Q: What does r2SCAN on r2SCAN+rVV10 geometries give for a Cl atom (bonded to Si, and to Al of the surface) of intact adsorbed SiMe3Cl on bare AlN (10-10) substrate (1.08 nm⁻² coverage) (remark: at best metastable, as a reacted form is lower)?
A: The Bader charge of Cl (ground state) is -0.82 e, the Bader charge of Cl (with the core hole, counting its charge) is -0.08 e and the adsorbate's gain of Bader electrons with the core hole (which overstates the charge transfer) is 0.13.

Q: What does r2SCAN on r2SCAN+rVV10 geometries give for a Cl atom (in a molecule with no bond to the surface; bonded to 2 F) of intact adsorbed ClF3 on Ir(111) with one fcc-bound O atom per four top-layer Ir atoms (2×2 periodicity) (0.98 nm⁻² coverage) (remark: partly dissociated, with a bond stretched by over 18%; at best metastable, as a reacted form is lower; a charge-transfer final state, so the main line may lie higher)?
A: The Bader charge of Cl (with the core hole, counting its charge) is 0.92 e and the adsorbate's gain of Bader electrons with the core hole (which overstates the charge transfer) is 1.11.

Q: What does r2SCAN on r2SCAN+rVV10 geometries give for a Cl atom (bonded to 2 Hf of the surface) of the adsorbed product of the step MoO2Cl2 → MoO2Cl* + Cl* on clean (-111)-oriented monoclinic HfO2 surface (0.76 nm⁻² coverage) (remark: the product may have lower forms)?
A: The Bader charge of Cl (ground state) is -0.71 e, the Bader charge of Cl (with the core hole, counting its charge) is 0.03 e and the adsorbate's gain of Bader electrons with the core hole (which overstates the charge transfer) is 0.22.

Q: What does r2SCAN on r2SCAN+rVV10 geometries give for a Cl atom (in Cl3Ti; bonded to Ti, and to Ti of the surface) of the adsorbed product of the step O-H* + TiCl4 → O-TiCl3* + HCl on hydroxylated anatase TiO2(001), with 4.7 terminal OH per nm² (coverage 0.78 per nm²) (remark: the real surface's full reconstruction is left out; the product may have lower forms)?
A: The Bader charge of Cl (ground state) is -0.62 e, the Bader charge of Cl (with the core hole, counting its charge) is 0.04 e and the adsorbate's gain of Bader electrons with the core hole (which overstates the charge transfer) is 0.23.

Task: estimate the r2SCAN on r2SCAN+rVV10 geometries result for a Cl atom (bonded to 3 Ru of the surface) of reacted ClF3 (split into Cl (on Ru) and 3 × F (on Ru)) on bare Ru(0001) surface (0.99 nm⁻² coverage) (remark: other products may be lower).
Answer: Bader charge of Cl (ground state) -0.45 e, Bader charge of Cl (with the core hole, counting its charge) -0.02 e and adsorbate's gain of Bader electrons with the core hole (which overstates the charge transfer) 0.59

Task: estimate the r2SCAN on r2SCAN+rVV10 geometries result for a Cl atom (bonded to Si of the surface) of reacted AlMe2Cl (split into Al (on N), 2 × CH3 (on Si) and Cl (on Si)) on clean (0001) surface of β-Si3N4 (0.67 nm⁻² coverage) (remark: the surface is metastable, as it has a lower form; other products may be lower).
Answer: Bader charge of Cl (ground state) -0.76 e, Bader charge of Cl (with the core hole, counting its charge) 0.00 e and adsorbate's gain of Bader electrons with the core hole (which overstates the charge transfer) 0.23

Task: estimate the r2SCAN on r2SCAN+rVV10 geometries result for a Cl atom (in Cl3Hf; bonded to Hf) of the adsorbed product of the step O-H* + HfCl4 → O-HfCl3* + HCl on hydroxylated (0001) surface of wurtzite ZnO with 5.6 bridging OH groups per nm² (0.92 nm⁻² coverage) (remark: the slab has an unscreened polarization field; the product may have lower forms).
Answer: Bader charge of Cl (ground state) -0.66 e, Bader charge of Cl (with the core hole, counting its charge) 0.10 e and adsorbate's gain of Bader electrons with the core hole (which overstates the charge transfer) 0.27

Q: What does r2SCAN on r2SCAN+rVV10 geometries give for a Cl atom (bonded to In; one of 3 alike) of intact adsorbed InCl3 on silicon (100) surface in the 2×1 reconstruction with one hydrogen atom bonded to each dimer atom (0.85 nm⁻² coverage) (remark: at best metastable, as a reacted form is lower)?
A: The Bader charge of Cl (ground state) is -0.58 e, the Bader charge of Cl (with the core hole, counting its charge) is 0.08 e, the adsorbate's gain of Bader electrons with the core hole (which overstates the charge transfer) is 0.15 and the range of the initial-state Cl 2p3/2 shifts over the like atoms (highest less lowest) is 0.13 eV.

Task: estimate the r2SCAN on r2SCAN+rVV10 geometries result for a Cl atom (in Cl2In; bonded to In) of reacted InCl3 (split into Cl2In (on Co and Si) and Cl (on Co and Si)) on bare CoSi2(111), ending in a Si-Co-Si trilayer (coverage 0.91 per nm²) (remark: other products may be lower).
Answer: Bader charge of Cl (ground state) -0.54 e

Task: estimate the r2SCAN on r2SCAN+rVV10 geometries result for a Cl atom (bonded to Si; Cl-Si 2.05 Å; one of 2 alike) of intact adsorbed Si2Cl6 on clean C54-TiSi2(001) (0.64 nm⁻² coverage) (remark: the thin slab distorts; the surface is metastable, as it has a lower form; partly dissociated, with a bond stretched by over 18%; at best metastable, as a reacted form is lower; a bond of the surface opens; a charge-transfer final state, so the main line may lie higher).
Answer: Bader charge of Cl (with the core hole, counting its charge) -0.05 e and adsorbate's gain of Bader electrons with the core hole (which overstates the charge transfer) 0.68

Q: What does r2SCAN on r2SCAN+rVV10 geometries give for a Cl atom (bonded to Al; one of 3 alike) of intact adsorbed AlCl3 on α-cristobalite SiO2(101) with 4.9 Si-CH3 per nm² (coverage 0.61 per nm²)?
A: The Bader charge of Cl (ground state) is -0.80 e, the Bader charge of Cl (with the core hole, counting its charge) is 0.02 e, the adsorbate's gain of Bader electrons with the core hole (which overstates the charge transfer) is 0.10 and the range of the initial-state Cl 2p3/2 shifts over the like atoms (highest less lowest) is 0.12 eV.

Task: estimate the r2SCAN on r2SCAN+rVV10 geometries result for a Cl atom (bonded to 3 Mo of the surface) of adsorbed atomic Cl on bare Mo(110) surface (0.89 nm⁻² coverage).
Answer: Bader charge of Cl (ground state) -0.64 e, Bader charge of Cl (with the core hole, counting its charge) -0.12 e and adsorbate's gain of Bader electrons with the core hole (which overstates the charge transfer) 0.48

Q: What does r2SCAN on r2SCAN+rVV10 geometries give for a Cl atom (bonded to Si; one of 2 alike) of intact adsorbed SiCl2 on bare Cu(111) surface (1.14 nm⁻² coverage) (remark: at best metastable, as a reacted form is lower)?
A: The Bader charge of Cl (ground state) is -0.74 e, the Bader charge of Cl (with the core hole, counting its charge) is -0.08 e and the adsorbate's gain of Bader electrons with the core hole (which overstates the charge transfer) is 0.76.

Q: What does r2SCAN on r2SCAN+rVV10 geometries give for a Cl atom (bonded to 3 Co of the surface) of reacted SiHCl3 (split into Cl2Si (on Co), H (on Co) and Cl (on Co)) on bare Co(0001) surface (1.19 nm⁻² coverage) (remark: other products may be lower)?
A: The Bader charge of Cl (ground state) is -0.54 e, the Bader charge of Cl (with the core hole, counting its charge) is -0.04 e and the adsorbate's gain of Bader electrons with the core hole (which overstates the charge transfer) is 0.58.

Task: estimate the r2SCAN on r2SCAN+rVV10 geometries result for a Cl atom (bonded to Al of the surface) of reacted SiH3Cl (split into SiH3 (on O) and Cl (on Al)) on pristine α-Al2O3(0001) (0.73 nm⁻² coverage) (remark: other products may be lower).
Answer: Bader charge of Cl (ground state) -0.84 e, Bader charge of Cl (with the core hole, counting its charge) 0.03 e and adsorbate's gain of Bader electrons with the core hole (which overstates the charge transfer) 0.13

Q: What does r2SCAN on r2SCAN+rVV10 geometries give for a Cl atom (bonded to Mo; one of 2 alike) of gaseous dichlorodioxomolybdenum (MoO2Cl2) (single molecule in vacuum)?
A: The Bader charge of Cl (ground state) is -0.47 e and the Bader charge of Cl (with the core hole, counting its charge) is 0.16 e.